Calculated properties

We ran DFT (r2SCAN) on regular Zn-O bonding site near the all-amorphous interface of HfO₂ on In₃GaZn₂O₈ (0.9 Å into the amorphous HfO2 from interface 1, total charge 0, reaction: among the atoms of Zn-O + HF, a step that breaks O-H and Hf-O and forms Zn-O, O-Hf and O-H) (remark: one path at one site in one model; not checked against measurements) and found that its energy of the reaction-path starting point relative to the neutral site and HF at infinite separation is -0.96 eV and its final-state energy, E_FS, with the bare neutral site and HF in the gas phase as the energy zero is -1.50 eV. When an O vacancy near the interface of HfO₂/SiO₂ on the (001) surface of Si (0.7 Å into the amorphous SiO2 from interface 1, the upper (001) face of Si against SiO2, total charge 0, reaction: Si-Si + HF → Si-F + H-Si) is calculated with RPBE (remark: one path at one site in one model; an end point may not be fully relaxed; the reactants have a lower arrangement; not checked against measurements), the energy of the reaction-path starting point relative to the neutral site and HF at infinite separation is 0.21 eV.